With HSE06, we obtain for MgPH (space group #62) a magnetic moment per atom of 0.0 μ_B/atom.

With HSE06+D3, we obtain for Cs₄NbAsS₃ (space group #1) a magnetic moment per atom of 0.0 μ_B/atom.

Calculations on Pt₂FeAl (space group #59) with r2SCAN yield a magnetic moment per atom of 0.0 μ_B/atom.

With r2SCAN, we obtain for Ca₂NiAu (space group #38) a magnetic moment per atom of 0.0 μ_B/atom.

With PBEsol, we obtain for Cu₆Ga₂Al (space group #189) a magnetic moment per atom of 0.0 μ_B/atom.

With HSE06, we obtain for SnO₂ (space group #14) a magnetic moment per atom of 0.0 μ_B/atom.

Calculations on W₂As₄Te₃Se (space group #160) with optB86b-vdW yield a magnetic moment per atom of 0.0 μ_B/atom.

With r2SCAN+rVV10, we obtain for Hg₅(SO₄)S₄ (space group #1) a magnetic moment per atom of 0.0 μ_B/atom.

Calculations on Ca10V6O25 (space group P-6) with r2SCAN+rVV10 yield a magnetic moment per atom of 0.0 μ_B/atom.

Calculations on Cd4SeS3 (space group I4/mmm) with r2SCAN yield a magnetic moment per atom of 0.0 μ_B/atom.

Calculations on LaAgSb₂ (space group #129) with r2SCAN+rVV10 yield a magnetic moment per atom of 0.0 μ_B/atom.

With r2SCAN+rVV10, we obtain for W₆TeI₁₀ (space group #155) a magnetic moment per atom of 0.0 μ_B/atom.

With r2SCAN+rVV10, we obtain for Na3Ba4CuTe4F4 (space group P-42m) a magnetic moment per atom of 0.0 μ_B/atom.

Calculations on PbZnTeO₆ (space group #150) with r2SCAN yield a magnetic moment per atom of 0.0 μ_B/atom.

Calculations on Li₅MgNbP₄ (space group #59) with r2SCAN yield a magnetic moment per atom of 0.0 μ_B/atom.

With r2SCAN, we obtain for Zn₂TeO₄F₂ (space group #136) a magnetic moment per atom of 0.0 μ_B/atom.

Calculations on MgIn6Ti(BO3)8 (space group R-3) with r2SCAN yield a magnetic moment per atom of 0.0 μ_B/atom.

With r2SCAN, we obtain for Ir₂Al (space group #10) a magnetic moment per atom of 0.0 μ_B/atom.

Calculations on Ca₃SbN (space group #194) with r2SCAN yield a magnetic moment per atom of 0.0 μ_B/atom.

Calculations on K₃Na₅Ba₄O₈ (space group #164) with r2SCAN+rVV10 yield a magnetic moment per atom of 0.0 μ_B/atom.

With r2SCAN, we obtain for Nb4Ni14TlTe2 (space group I4/mmm) a magnetic moment per atom of 0.0 μ_B/atom.

Calculations on VSbO5 (space group C2/c) with r2SCAN+U yield a magnetic moment per atom of 0.0 μ_B/atom.

With r2SCAN, we obtain for TaNbRe₂ (space group #225) a magnetic moment per atom of 0.0 μ_B/atom.

Calculations on SrRh (space group #141) with r2SCAN (remark: the magnetic order is undecided) yield a magnetic moment per atom of 0.1 μ_B/atom.